First-principles data

| compound | case | functional | remark | result |
|---|---|---|---|---|
| O-vacancy defect near the interface of an amorphous HfO$_2$ film on amorphous InGaZnO$_4$ | z = 5.1 Å into a-InGaZnO$_4$ (z = 0 at interface 1), bonding neighbors: 2 Ga, 1 In, 1 Zn | HSE06 | one site in one model | spin-only total magnetic moment of the supercell, charge state +1 1 Bohr magnetons; minimum gallium–gallium separation across the vacancy in the +1 charge state 3.07 Å; Hirshfeld spin moment of the Ga atom carrying the most spin, charge state +1 0.37 Bohr magnetons |
| an adatom of Sc on free-standing monolayer 2H-WSe2 | - | HSE06 | the same atoms are lower as another defect; such sites, shapes and spins missed their lab check | total spin moment, charge state -1 0.0 Bohr magnetons; Sc–Se bond length to the nearest neighbor (q = -1) 2.39 Å; vertical height of Sc above the outermost atomic layer of the monolayer, charge state -1 1.24 Å; Bader charge of the Sc atom in charge state -1 1.43 e |
| N dangling bond (backed by three Ga) with O in place of the N near the interface of Si3N4 on the polar faces of GaN | 1.0 Å from the Si$_3$N$_4$/N-face GaN(000-1) interface (interface 2), on the GaN side | HSE06 | one site in one model | spin-only total magnetic moment of the supercell, charge state 0 0.00 Bohr magnetons; distance from the O atom to its nearest bonded neighbor, Ga, in the 0 charge state 1.883 Å; q$_{IAO}$(O), charge state 0 -0.74 e |
| an O vacancy with added 2 H near the interface of amorphous SiO2 on amorphous InGaZnO4 | 6.4 Å into the amorphous InGaZnO4 from interface 1 | HSE06 | one site in one model; the passivant doesn't stay bonded at the defect | spin-only total magnetic moment of the supercell, charge state +2 0.00 Bohr magnetons |
| interstitial hydrogen close to the interface between Al$_2$O$_3$ and GaN(0001) | depth 2.0 Å in amorphous Al$_2$O$_3$ from interface 2 (N-polar (000-1) GaN/a-Al$_2$O$_3$), q = +1: bonded to 1 O, q = -1: bonded to 2 Al | HSE06 | one site in one model | spin-only total magnetic moment of the supercell, charge state 0 1 Bohr magnetons; q$_{IAO}$(H), charge state 0 0.04 e; Hirshfeld spin moment of the H atom carrying the most spin, charge state 0 0.51 Bohr magnetons |
| C substituting for O, with F added, near the a-Al$_2$O$_3$/a-InGaZnO$_4$ interface | distance from interface 1 into the amorphous InGaZnO$_4$: 2.8 Å | HSE06 | one site in one model | spin-only total magnetic moment of the supercell, charge state +3 0.00 Bohr magnetons |
| an extra Na atom in hydrogenated amorphous silicon, with 10% H | charge +1, mean over cells | r²SCAN | a learned potential made the glass; a saddle is unconfirmed | N↑ − N↓ at the saddle point of migration 0 Bohr magnetons; d$_{min}$(Na–X), X = any atom, migration saddle point 2.31 Å; saddle-point strain energy of the amorphous network during migration 0.45 eV |
| Sn on S's site in free-standing monolayer 2H-MoS2 | - | HSE06 | such sites, shapes and spins missed their lab check | total spin moment, charge state -2 0.0 Bohr magnetons; Sn–Mo bond length to the nearest neighbor (q = -2) 2.85 Å; Bader charge of the Sn atom in charge state -2 0.33 e |
| an O vacancy with added Cl near the interface of amorphous HfO2 on amorphous In2O3 | 2.0 Å into the amorphous HfO2 from interface 1 | HSE06 | one site in one model | spin-only total magnetic moment of the supercell, charge state +1 0.00 Bohr magnetons; distance from the Cl atom to its nearest bonded neighbor, Hf, in the +1 charge state 2.517 Å; q$_{IAO}$(Cl), charge state +1 -0.14 e |
| substrate-free 1L-InSe with one adsorbed In atom | - | HSE06 | such sites, shapes and spins missed their lab check | total spin moment, charge state +1 0.0 Bohr magnetons; total spin moment, charge state -1 0.0 Bohr magnetons |
| V_O near the orthorhombic Hf$_{0.5}$Zr$_{0.5}$O$_2$(100)/amorphous SiO$_2$ interface | site 5.7 Å inside orthorhombic Hf$_{0.5}$Zr$_{0.5}$O$_2$, counted from interface 2, coordinated to 2 Hf and 1 Zr | HSE06 | one site in one model | spin-only total magnetic moment of the supercell, charge state -2 0.00 Bohr magnetons; shortest distance between neighboring atoms across the vacancy, Hf-Zr, charge state -2 3.14 Å |
| N-Si2 dangling bond near the polar Al$_{0.25}$Ga$_{0.75}$N/Si$_3$N$_4$ interfaces | 3.3 Å into the amorphous Si3N4 from interface 1, the metal face, (0001), of Al0.25Ga0.75N against Si3N4 | HSE06 | one site in one model | spin-only total magnetic moment of the supercell, charge state 0 1 Bohr magnetons; distance from the N atom to its nearest bonded neighbor, Si, in the 0 charge state 1.702 Å; q$_{IAO}$(N), charge state 0 -0.79 e; Hirshfeld spin moment of the N atom carrying the most spin, charge state 0 0.69 Bohr magnetons |
| single Ar atom on a pristine freestanding 1H-MoS$_2$ monolayer | translocation transition state | r2SCAN+rVV10 | - | net spin magnetic moment μ$_s$ 0.00 Bohr magnetons |
| interstitial-type O defect near the boundary of non-crystalline Al$_2$O$_3$ on non-crystalline InGaZn$_4$O$_7$ | 5.4 Å deep in the amorphous Al$_2$O$_3$ measured from interface #2, number of bonds: 1 to O for charge +2 e, 4 to Al for charge -2 e | HSE06 | one site in one model | spin-only total magnetic moment of the supercell, charge state +1 1 Bohr magnetons; nearest-neighbour distance of the O atom (O–O), q = +1 1.3 Å; q$_{IAO}$(O), charge state +1 -0.20 e; Hirshfeld spin moment of the O atom carrying the most spin, charge state +1 0.46 Bohr magnetons |
| Si adatom on free-standing monolayer 2H-MoSe$_2$ | - | HSE06 | the same atoms are lower as another defect; such sites, shapes and spins missed their lab check | total spin moment, charge state -1 1 Bohr magnetons; Si–Se bond length to the nearest neighbor (q = -1) 2.39 Å; vertical height of Si above the outermost atomic layer of the monolayer, charge state -1 1.87 Å; Bader charge of the Si atom in charge state -1 0.51 e |
| Hf substituting for Ga, with H added, near the a-HfO$_2$/a-InGa$_3$Zn$_2$O$_8$ interface | distance from interface 1 into the amorphous InGa$_3$Zn$_2$O$_8$: 2.8 Å | HSE06 | one site in one model | spin-only total magnetic moment of the supercell, charge state +2 0.00 Bohr magnetons |
| a Ge dangling bond (backed by three Ge) with added F near the interface of HfO2 on Ge(001) | 0.6 Å into the Ge from interface 2, the lower (001) face of Ge against HfO2 | HSE06 | one site in one model; the passivant also bonds to other atoms | spin-only total magnetic moment of the supercell, charge state 0 0.00 Bohr magnetons; distance from the F atom to its nearest bonded neighbor, Ge, in the 0 charge state 1.825 Å; q$_{IAO}$(F), charge state 0 -0.50 e |
| an O vacancy near the interface of amorphous Al2O3 on amorphous InGa3Zn2O8 | 1.9 Å into the amorphous Al2O3 from interface 1, at a site bonded to 2 Al + 1 Ga | HSE06 | one site in one model | spin-only total magnetic moment of the supercell, charge state +1 1 Bohr magnetons; minimum aluminum–aluminum separation across the vacancy in the +1 charge state 3.15 Å; Hirshfeld spin moment of the Ga atom carrying the most spin, charge state +1 0.42 Bohr magnetons |
| extra Zn atom in hydrogenated amorphous silicon carbide (SiC:H) with 42% H | charge state q = 0, arithmetic mean over cells | r²SCAN | the glass is a bond-switching model | N↑ − N↓ at the saddle point of migration 0 Bohr magnetons; d$_{min}$(Zn–X), X = any atom, migration saddle point 1.96 Å; saddle-point strain energy of the amorphous network during migration 2.40 eV |
| O vacancy near the SiO$_2$/Si(001) interface (model 2) | 2.5 Å from interface 1 in a-SiO$_2$, coordinated by 2 Si | HSE06 | one site in one model | spin-only total magnetic moment of the supercell, charge state +1 1 Bohr magnetons; minimum silicon–silicon separation across the vacancy in the +1 charge state 4.69 Å; Hirshfeld spin moment of the Si atom carrying the most spin, charge state +1 0.67 Bohr magnetons |
| substrate-free 1L-GaS with one adsorbed Ti atom | - | HSE06 | such sites, shapes and spins missed their lab check | total spin moment, charge state +2 2 Bohr magnetons; Ti–S bond length to the nearest neighbor (q = +2) 2.48 Å; vertical height of Ti above the outermost atomic layer of the monolayer, charge state +2 1.42 Å; Bader charge of the Ti atom in charge state +2 1.44 e; total spin moment, charge state +1 3 Bohr magnetons; Ti–S bond length to the nearest neighbor (q = +1) 2.54 Å |
| O-vacancy defect near the interface of an amorphous Al$_2$O$_3$ film on amorphous In$_3$GaZn$_2$O$_8$ | 2.0 Å from interface 1 in a-Al$_2$O$_3$, coordinated by 2 Al and 1 In | HSE06 | one site in one model | spin-only total magnetic moment of the supercell, charge state +2 0.00 Bohr magnetons; shortest distance between neighboring atoms across the vacancy, Al-In, charge state +2 3.28 Å |
| V_O near the interfaces of a HfO$_2$/SiO$_2$ bilayer on Si(110) | in amorphous SiO$_2$, 2.5 Å from interface 1 with the upper Si(110) face, site coordinated by 2 Si | HSE06 | one site in one model | spin-only total magnetic moment of the supercell, charge state +1 1 Bohr magnetons; minimum silicon–silicon separation across the vacancy in the +1 charge state 3.60 Å; Hirshfeld spin moment of the Si atom carrying the most spin, charge state +1 0.59 Bohr magnetons |
| In dangling bond (backed by two As and one O) with added Cl near the interface of HfO2 on In-terminated InAs(001) | depth 0.2 Å in InAs from interface 1, upper cation-terminated InAs(001)/HfO$_2$ interface | HSE06 | one site in one model; the passivant also bonds to other atoms | spin-only total magnetic moment of the supercell, charge state 0 0.00 Bohr magnetons; distance from the Cl atom to its nearest bonded neighbor, In, in the 0 charge state 2.556 Å; q$_{IAO}$(Cl), charge state 0 -0.30 e |